Calculated properties

DFT-HSE06 run on Zn2HgMg2S5 (#5) finished: computed minimum direct band gap = 3.04 eV
DFT-HSE06 run on CdMg4O5 (#166) finished: electron Fermi-surface complexity factor calculated with the HSE06 hybrid functional = 1, minimum eigenvalue of the electron effective mass tensor at the HSE06 level = 0.44 m₀, maximum eigenvalue of the electron effective mass tensor at the HSE06 level = 0.75 m₀, smallest HSE06-calculated vertical energy difference between the electron band and the next band near the CB edge = 2.51 eV, assured Fermi surface complexity factor for electrons from HSE06 = 1, assured electron density-of-states effective mass (HSE06) = 0.49 m₀
DD-r2SCANH with spin-orbit coupling run on Zr2ON2 (#73) finished: minimum direct energy gap less the fundamental gap with the dielectric-dependent hybrid DD-r²SCANH = 0.16 eV
DFT-r2SCAN run on Hf3Sr4O10 (#139) finished: enthalpy of formation = -3.54 eV atom⁻¹
DFT-r2SCAN run on ZrHf3Ca2C4O2 (#51) finished: V/N = 13.0 Å³ per atom
DFT-r2SCAN run on PaV2Ge2C (P4/mmm) finished: bulk elastic modulus = 180 GPa
HSEsol run on Mg8Cd7Zn16SnTe32 (P-42m) finished: enthalpy of formation = -0.64 eV atom⁻¹
the RPA on parting layers (on PBEsol's orbitals, with r2SCAN+rVV10's spacing and relaxation) run on CdF2·2H2O (I-4m2) finished: E_exf (RPA) = 82.4 meV/Å²